DFT results

Zr [P6₃/mmc], C at an interstitial site, p(CH₄) = p(H₂) = 1 bar, assuming no compound formation by PBEsol on rescaled r2SCAN geometries (remark: the same calculation in r2SCAN missed its lab check on heats of solution; beyond the dilute limit, so only a formal value) → log10 of the carbon solubility (atoms per host atom) at 100 °C 15.9, log10 of the carbon solubility (atoms per host atom) at 400 °C 11.2, log10 of the carbon solubility (atoms per host atom) at 800 °C 9.2
bixbyite In₂O₃ [Ia-3], N at an interstitial site, charge +2, spin 1/2, about C1 symmetry, nucleus: In with 6 O at 2.09 to 2.27 Å, 2.6 Å from the atom with the most spin by PBEsol on HSE06 geometries (remark: the isotropic part lacks core polarization) → Fermi contact hyperfine parameter a of ¹¹⁵In 130 MHz, anisotropic ¹¹⁵In hyperfine interaction constant b (A∥ = a + 2b) 4.12 MHz
Ge(100)-2×1 saturated with one SH and one H per dimer (SH groups aligned on one side of the row), band of the Ge-S stretch of SH bonded to Ge (mixed with the Ge-S stretch of S bonded to Ge and Si; 2 modes per cell) at the reacting site after the step S-H* + SiMe3(NMe2) → S-SiMe3* + HNMe2, A_cell = 1.3 nm² by r2SCAN+rVV10 (remark: the product may have lower forms) → harmonic frequency ω of the band's lowest-frequency mode 369 cm^-1, ω_harm (highest mode of the band) 376 cm^-1
Ta [Im-3m], Rh migration by the vacancy mechanism, on Ta's site, paired with a vacancy of Ta by r2SCAN meta-GGA → QTAIM (Bader) net atomic charge of Rh at the saddle point -1.21 e, μ(Rh) at the transition state 0 Bohr magnetons, V_rel (saddle point) -11.2 Å³, minimum Rh-Ta distance at the transition state 2.72 Å
the gas-phase ligand exchange VCl4 + Si2H6 → VHCl3 + SiH3SiH2Cl by transition-state theory with Eckart tunneling on PBE0-D3(BJ)//ωB97X-D3(BJ) (remark: not checked against measurements) → log10 of the high-pressure-limit rate constant (cm³ molecule⁻¹ s⁻¹) at 100 °C -27.1, log10 of the high-pressure-limit rate constant (cm³ molecule⁻¹ s⁻¹) at 200 °C -24.3, log10 of the high-pressure-limit rate constant (cm³ molecule⁻¹ s⁻¹) at 300 °C -22.5, log10 of the high-pressure-limit rate constant (cm³ molecule⁻¹ s⁻¹) at 400 °C -21.1
ferroelectric LiNbO3 [R3c], Ir on Li's site by HSE06 hybrid DFT → shortest Ir–O separation, defect charge -4 1.97 Å, off-center displacement of Ir (charge state -4) 1.03 Å
gas-phase dissociative electron attachment e⁻ + Sc(NMe2)2(OH) → Sc(NMe2)(OH) + NMe2⁻ by B2GP-PLYP-D3(BJ)//ωB97X-D3(BJ) (remark: not checked against measurements) → minimum energy thermochemically required for the reaction at 0 K 3.32 eV
CoCl adsorbed on the Si-terminated CoSi₂(111) surface pre-covered by 6.3 I nm⁻², lateral cell area: 1.12 nm² by r2SCAN+rVV10//rev-vdW-DF2 (remark: the same calculation in rev-vdW-DF2 missed its lab check on clean surfaces; the layer has a lower arrangement that the search missed) → formation energy, ΔE_form, using solid Co, HCl gas and H₂ gas as references -0.73 eV, weakening of adsorption relative to the clean surface (positive if weaker) 0.32 eV
alpha-quartz SiO₂, Zr–F defect pair (Zr_{Si}–Fᵢ), charge 0, spin 1/2, about C1 symmetry, nucleus: Si with 4 O at 1.61 Å, 3.32 Å from the atom with the most spin by HSE06 hybrid DFT (remark: the isotropic part lacks core polarization) → ²⁹Si a_iso 2.08 MHz, axial component b of the ²⁹Si hyperfine tensor (A∥ = a + 2b) -0.34 MHz
V_O near the a-ZrO₂/a-SiO₂ interface, distance to interface 2 = 0.3 Å, in a-SiO₂, nearest neighbors 1 × Si, 2 × Zr by HSE06 hybrid DFT (remark: one site in one model; this method missed its lab check) → isotropic HFCC (29Si) of the atom with the largest spin population, charge state +1 -652.5 MHz
Ni₂Al₃ [P-3m1], Rh diffusion by exchange with a vacancy, substitutional on the Ni site, paired with V_Ni by RPBE on r2SCAN geometries (remark: the same calculation in r2SCAN missed its lab check) → Q at fixed vacancy concentration 2.46 eV
CNH* → NH* + C* on Si/Ti-terminated Ti₅Si₃(0001) by optB88-vdW//rev-vdW-DF2 (remark: the same calculation in rev-vdW-DF2 missed its lab check; the program warned about an electronic state; an adsorbed atom has sunk below the surface; no saddle was found on the path) → energy barrier of the proposed pathway from the adsorbed reactant 0.01 eV
a shorted capacitor of wurtzite Al0.67Sc0.33N (0001) on Mo(110) and under Al(111), 8 cation planes thick, ordered alloy with zigzag chains of the rarer cation, bcc Mo and fcc Al strained to fit the film, abrupt single-domain model, polarized away from the top interface, at the interface that the polarization points away from by r2SCAN+rVV10 (remark: not checked against measurements; an electrode reconstructed) → interplanar distance from the film's interfacial cation layer to the nearest electrode plane 2.59 Å, vertical buckling in the electrode's terminating layer at the interface 0.86 Å, Bader charge per unit area of the electrode half nearer the interface 5.79 e/nm², mean Bader charge on the outermost nitrogen atoms of the film -2.28 e, greatest out-of-plane protrusion of the film's N atoms past its interfacial cation layer 0.58 Å
zinc-blende GaAs [F-43m], Ti on Ga's site, charge -1, 2 unpaired electrons, no free-carrier scattering by HSE06 (partly with r2SCAN force constants) + T-matrix and Boltzmann transport (remark: the same calculation in r2SCAN missed its lab check on dopants that give free carriers; the defect's scattering is probably a little low; leaves out scattering by the defect's spin or reorientation; from a small supercell, whose images affect the defect strongly) → lattice heat conductivity for 1 × 10¹⁷ defects per cubic centimetre at room temperature 46.2 W/(m·K), lattice thermal conductivity at room temperature for a defect concentration of 1 × 10¹⁸ cm⁻³ 45.8 W/(m·K), lattice thermal conductivity at room temperature for a defect concentration of 1 × 10¹⁹ cm⁻³ 43.2 W/(m·K), phonon thermal conductivity at room temperature and a defect density of 1 × 10²⁰ cm⁻³ 30.9 W/(m·K), phonon thermal conductivity at room temperature and a defect density of 1 × 10²¹ cm⁻³ 13.9 W/(m·K)
H2 adsorbed on Si-terminated IrSi(011) (axes b < a < c) precovered with 8.9 Cl per nm², 1.57 nm² cell by optB88-vdW//rev-vdW-DF2 (remark: the same calculation in rev-vdW-DF2 missed its lab check on clean surfaces) → adsorption energy, with more negative values meaning stronger binding 0.00 eV
volume diffusion of fluorine in rhodium by rev-vdW-DF2 (remark: the same calculation in r2SCAN missed its lab check) → energy of substitutional F relative to the lowest-energy F configuration there 0.00 eV, ΔE(F_Rh–V_Rh) vs. the lowest-energy F configuration there 0.90 eV, relative energy of interstitial F, referenced to the most stable F state there 1.54 eV
bulk diffusion of hydrogen in bcc niobium by GGA-PBEsol (remark: the same calculation in r2SCAN missed its lab check) → diffusion activation energy Q, including any defect formation 0.15 eV
a-InZnO (In:Zn = 1:1), In atom (bonded to 5 O and 1 H; to 5 O without the defect; 1.85 Å from the defect) at interstitial H (charge -1; as H on metal; nearest metals In at 1.8 Å, In at 1.9 Å, Zn at 2.9 Å, Zn at 3.0 Å and Zn at 3.2 Å) by r2SCAN meta-GGA (remark: not checked against measurements; a learned potential made the glass; usually not the lowest form at this charge; without the cell's charged background, about 0.2 eV higher per unit of positive charge; with the core hole its sign may differ) → initial-state In 1s binding energy relative to the average for indium in the defect-free film -0.19 eV, initial-state chemical shift of the In 1s XPS binding energy from the same atom's defect-free value -0.27 eV
antipolar orthorhombic (Pbca) ZrO2 with N on 1.56% of the anion sites and H on 1.56% of the anion sites, supercell of Zr₃₂O₆₂NH, σij = 0 for all components by HSE06 on r2SCAN+rVV10 geometries (remark: not checked against measurements) → total energy difference with respect to the polar Pca2_1 polymorph -6.7 meV per formula unit
ordered Hf₀.₅Zr₀.₅O₂ [P-1], Zr-site Li, ordered alloy, under the most favorable growth conditions for the defect, Δμ_Li = -2.77 eV and Δμ_Zr = -9.04 eV relative to the elemental phases by r2SCAN with HSE06 band edges + a polaron self-interaction correction (remark: not checked against measurements) → defect formation energy of the -2 charge state for EF at the valence band edge 7.55 eV
homogeneous gas reaction in which GeH₄ and Al(C₂H₅)₃ swap ligands to yield GeH₃CH₂CH₃ and AlH(C₂H₅)₂ by ωB97M-V//ωB97X-D3(BJ) → Eckart tunneling correction factor for the highest transition state at 100 °C 1.1, Eckart tunneling correction factor for the highest transition state at 200 °C 1, Eckart tunneling correction factor for the highest transition state at 300 °C 1, Eckart tunneling correction factor for the highest transition state at 400 °C 1
NO* on Ir(111) at an acac precoverage of 3.1 nm⁻², 1.61 nm² cell, acac: acetylacetonate by rev-vdW-DF2 (remark: the layer has a lower arrangement that the search missed; the search may have missed a lower arrangement of the layer) → net Bader charge of the adsorbate -0.69 e, adsorbate-induced work function change 0.15 eV, upper end of the adsorbate's harmonic vibrational spectrum 1334 cm^-1
scission of RuO* into Ru* and O* on a RuAl(110) surface exposing both Al and Ru by optB88-vdW//rev-vdW-DF2 (remark: this method puts whole depositions too far uphill) → reaction energy at infinite separation of the adsorbed species -0.59 eV
hydroxyl-terminated monoclinic HfO₂(-111) with 2.3 terminal and 2.3 bridged OH per nm², band of the antisymmetric Hf-O stretch of OH bonded to two Hf (one mode per cell) at the reacting site after the step O-H* + HfI4 → O-HfI3* + HI, A_cell = 1.3 nm² by r2SCAN+rVV10 (remark: the product may have lower forms) → mean bond distance of the stretching bonds 2.098 Å, longitudinal interatomic force constant (Cartesian IFC) of the bond 8.0 eV/Å²